| Compound | Space group | System | Theory | Remark | log₁₀ cv for 50% P trapping at 100 °C (cv in vacancies per host atom) | log₁₀ cv for 50% P trapping at 400 °C (cv in vacancies per host atom) | log₁₀ cv for 50% P trapping at 800 °C (cv in vacancies per host atom) |
|---|---|---|---|---|---|---|---|
| vanadium disilicide (VSi2) | P6222 | P bound to the Si vacancy | RPBE on rescaled r²SCAN geometries | not checked against measurements | -81.8 | -45.8 | -29.1 |
| NbSi2 | P6222 | P trapped at a vacancy of Si | r²SCAN+rVV10 on rescaled r²SCAN geometries | not checked against measurements | -77.8 | -43.5 | -27.6 |